{"compound": "inverse Heusler Mn₂RuSn", "space_group": "F4̄3m", "system": "keeping the Mn₂FeSn lattice", "method": "r2SCAN", "net spin moment [Bohr magnetons per atom]": 2.00}
{"compound": "PtH₂Br₂", "space_group": "Cmmm", "method": "rVV10", "density of states N(E) averaged over approximately E_F ± 0.2 eV [states/eV per atom]": 0.213, "modulus of rigidity (Hill average) [GPa]": 8.87, "Young's modulus (Voigt–Reuss–Hill average) [GPa]": 24.03, "ν_H": 0.354}
{"compound": "ordered Pt₂Si₀.₅Ge₀.₅", "space_group": "Imma", "method": "MACE-MPA-0 (machine-learned potential)", "remark": "without LO-TO splitting", "highest phonon wavenumber at q = 0 (without LO–TO splitting) [1/cm]": 435}
{"compound": "K₃H₂Cl", "space_group": "P3̄m1", "method": "PBEsol+D3(BJ)-ATM", "remark": "doubtful", "harmonic average of the effective mass of holes over crystal directions [m_0]": 2.399}
{"compound": "ZrTa2AlC2", "space_group": "P63/mmc", "method": "r2SCAN", "cell volume per atom [Å^3/atom]": 13.9}
{"compound": "InAsO4", "space_group": "I41/a", "method": "r2SCANh", "calculated E_g (direct) [eV]": 3.375}
{"compound": "Ti₆Ga₂C", "space_group": "P4/mmm", "method": "HSE06", "C33 [GPa]": 216.0, "C44 [GPa]": 89.14, "ν_H": 0.250, "longitudinal sound velocity v_l (polycrystalline) [km/s]": 6.997, "polycrystalline transverse sound velocity [km/s]": 4.042, "Debye temperature from elastic constants [K]": 541.6}
{"compound": "ordered Co₂Al₂Si₀.₅Ge₀.₅", "space_group": "C2/m", "method": "PBEsol", "cell volume per atom [Å^3/atom]": 12.9}
{"compound": "V₂In", "space_group": "I4/mmm", "method": "r2SCAN", "Debye temperature from elastic constants [K]": 457.7}
{"compound": "In2GaAlN4", "space_group": "P-42m", "method": "PBEsol on HSE06 bands + SOC", "hole mobility in the ab plane at room temperature [cm2/V·s]": 66.03, "hole mobility along the c axis at room temperature [cm2/V·s]": 60.56, "average μ_h in the strain plane at room temperature [cm2/V·s]": 66.03, "hole mobility μ_⊥ at room temperature (perpendicular to the strain plane) [cm2/V·s]": 60.56}
{"compound": "KO₄Cl", "space_group": "I4̄2m", "method": "r2SCAN", "calculated E_g (direct) [eV]": 6.851, "measured": "KO4Cl (Pnma): band gap 6.0 eV (approximate value)"}
{"compound": "Cd₂Zn₅Te₇", "space_group": "R3m", "method": "PBEsol", "harmonic average of the effective mass of holes over crystal directions [m_0]": 0.193}